Crystal	Symmetry	System	Method	Remark	Result
Zr8NbSi7O32	I-4	-	r2SCAN	-	mass density 5.26 g/cm^3; energy relative to the most stable decomposition products 86 meV atom⁻¹; cohesive energy Ec 6.97 eV atom⁻¹
AlTi7N8	Fm-3m	-	PBEsol	-	shear modulus of elasticity 194 GPa; elastic modulus (E) 477 GPa
(110)-oriented orthorhombic NdMgNi₄H₄ surface	Pmn2₁, #31	-	r2SCAN	-	γ_surf 1.10 J/m²
tetragonal HgCd₄Ga₂Se₈	I4̄m2, #119	-	r2SCAN	-	electronic part of the relative permittivity at the r²SCAN level 7.06
orthorhombic Ca₂Rh₃	Cmce, #64	-	r2SCAN	-	compression modulus 89 GPa
FeCo4	I4/m	(310) surface	r2SCAN	-	γ_surf 2.51 J/m²
rhombohedral LiAgF₂	R3̄m, #166	-	G0W0 with the Bethe-Salpeter equation (from r²SCAN)	-	lowest zero-momentum exciton energy EX (G0W0/BSE) 4.04 eV; computed binding energy of the exciton associated with the optical gap 1.33 eV
Nb6Mo5Ru	Immm	-	r2SCAN	59% if the elements aren't told apart	surface area fraction of the dominant form on the equilibrium crystal shape 36 %